- cubic Ni-Al compound NiAl (Pm-3m, no. 221), niobium atoms randomly occupying aluminum lattice sites, 24% of Al sites or 11.8 defects per 100 total sites, initial magnetic moments parallel: r2SCAN on PBEsol geometries (remark: this functional tends to overestimate metals' moments) mean size of an atom's magnetic moment 0.01 μB, largest size of an atom's magnetic moment 0.65 μB
- zinc-blende GeSi, point defect Co_Ge, ordered model, q = 0, 1 unpaired electron(s), 1×10²⁰ cm⁻³ defects, T = 300 K, RTA: HSE06 (partly with r2SCAN force constants) + T-matrix and Boltzmann transport (remark: the same calculation in r2SCAN missed its lab check; leaves out scattering by the defect's spin or reorientation; rough, as its electronic state depends on the k-points; the real, disordered material conducts heat much less well) phonon frequency (below which 50% of the heat is carried) 2.7 THz, phonon mean free path (below which 50% of the heat is carried) 81 nm
- solid C15H39N4SbSi3 (SMILES C[Si](C)(C)[N]1CCN2CC[N]([Si](C)(C)C)[Sb]1[N]([Si](C)(C)C)CC2), R-3 phase, molecular solid, 2 formula units in each primitive cell: rev-vdW-DF2 (remark: this method missed its lab check on differences between like compounds) change in zero-point energy on sublimation -3.3 kJ/mol
- reaction of aqueous OH⁻ and N(CH₃)₄⁺ with Si(SiH₃)₂F-H that breaks its Si-H bond (a cluster representing silicon), 3 extra explicit H2O, [preassociated etchant] = 1 M, associative mechanism: ωB97M-V/SMD//B3LYP-D4 (remark: this method missed its lab check; no saddle was found, so a constrained structure stands in for it) Gibbs energy of the first transition state relative to the separated reactants (Si-O forms and H transfer, 25 °C) 22.4 kJ/mol
- the reaction Al(CH3)2Cl* → Al(CH3)Cl* + CH3* on Al/Ir-terminated IrAl(110) precovered with 15.6 Ir per nm², 1.02 nm² cell: harmonic transition-state theory on rev-vdW-DF2 (remark: this method missed its lab check on clean surfaces' barriers; a bond is so stretched that an adsorbate may be little more than its pieces; an adsorbed state may be short-lived; it may split as it lands; may be too fast, as any rise to the separated fragments isn't counted; further bonds break past the saddle) log10 of the forward rate constant in s⁻¹ (200 °C) 11.0, log10 of the forward rate constant in s⁻¹ (300 °C) 11.5, log10 of the forward rate constant in s⁻¹ (400 °C) 11.8
- amorphous In-Ga-Zn oxide (In:Ga:Zn = 1:3:2), O atom (of a hydroxyl; neighbours Zn at 2.01 Å (which has 4 O), In at 2.21 Å (5 O), Zn at 2.23 Å (4 O); H at 0.971 Å; 0.97 Å from the defect) at interstitial H (charge +1; as a hydroxyl; nearest metals Zn at 2.4 Å, In at 2.5 Å, Zn at 2.6 Å, Ga at 2.8 Å and Zn at 3.5 Å), 1 eV broadening, energy scale calibrated to ZnO's measured peak: LAK with a full core hole on r2SCAN geometries (remark: such values missed their lab check; a learned potential made the glass) onset of the O K-edge absorption (where the cross-section reaches 0.25 Mb) 533.38 eV, centroid of the O K-edge absorption (over 528 to 548 eV) 539.27 eV, peak energy of the O K-edge absorption (1st of 3 peaks) 535.0 eV, peak energy of the O K-edge absorption (2nd of 3 peaks) 539.7 eV, peak energy of the O K-edge absorption (3rd of 3 peaks) 542.4 eV
- Si on Zn's site with added H near the interface of amorphous Al2O3 on ZnO(11-20), 2.4 Å into the ZnO from interface 1: HSE06 hybrid DFT (remark: one site in one model; not checked against measurements) binding energy (positive if bound) relative to interstitial H 5.5 Å into the ZnO (Fermi level at the VBM of ZnO) 0.05 eV, binding energy (positive if bound) relative to interstitial H 5.5 Å into the ZnO (Fermi level at mid-gap of ZnO) 0.05 eV, binding energy (positive if bound) relative to interstitial H 5.5 Å into the ZnO (Fermi level at the CBM of ZnO) 0.05 eV
- cyclo[C(CCH₃)CHCHCHCH]* → cyclo[C(CCH₂)CHCHCHCH]* + H* on Co/Si-terminated CoSi₂(110): rev-vdW-DF2 C-H distance in the transition state (breaking bond) 1.59 Å, magnitude of the transition state's imaginary frequency (rigid slab) 811 cm-1, net Bader charge on the adsorbate in the transition state -2.00 e, zero-point correction to the forward barrier -0.07 eV
- amorphous phase of In-Ga-Zn-O with 2:1:3 cation stoichiometry, O atom (bonded to 1 In and 3 Zn; 2.51 Å from the defect) at an O vacancy holding one H (charge -1; as H on metal; the missing O was bonded to 1 In and 2 Zn; nearest metals Zn at 1.2 Å, In at 1.8 Å, Zn at 2.0 Å, Zn at 3.2 Å and Zn at 3.3 Å): HSE06 on r2SCAN geometries (remark: such values missed their lab check; a learned potential made the glass; it may ionize in a larger cell; metals trap two of the electrons, and in HSE06 such forms are almost never as stable as charge +1) quadrupole coupling C_Q of ¹⁷O 3.41 MHz
- amorphous Ga2O3, Ga atom (with a share of the trapped electrons; neighbours O at 1.91, 1.95 and 1.97 Å; nearest metal Ga at 2.50 Å; 1.67 Å from the defect) at an O vacancy holding one H (charge -1; as H on metal; the missing O was bonded to 3 Ga; nearest metals Ga at 1.7 Å, Ga at 1.9 Å, Ga at 2.1 Å, Ga at 3.1 Å and Ga at 3.3 Å): HSE06 ΔSCF on r2SCAN geometries (remark: not checked against measurements; a learned potential made the glass; metals trap two of the electrons; includes a lasting rearrangement of the glass; without the cell's charged background, about 0.2 eV higher per unit of positive charge) core-level Ga 2p binding-energy shift (relative to its element's mean in the defect-free film) -0.13 eV
- bromine transfer to the surface (TiBr₄* → TiBr₃* + Br*) on Si-terminated C54-TiSi₂(111) with an initial I adatom density of 5.9 nm⁻², surface cell area 1.36 nm²: optB88-vdW//rev-vdW-DF2 (remark: the same calculation in rev-vdW-DF2 missed its lab check on clean surfaces' barriers; the layer has a lower arrangement that the search missed; the layer rearranges into a higher form than its reference, and a lower one may exist; only an estimate, as no saddle converged) activation barrier from the adsorbed reactant 0.31 eV
- Ni2Si (Pnma), Pt migration by the vacancy mechanism, on Ni's site, paired with a vacancy of Ni, axes b < a < c: r2SCAN meta-GGA (remark: not checked against measurements) solute-vacancy binding energy (positive if they attract) 0.27 eV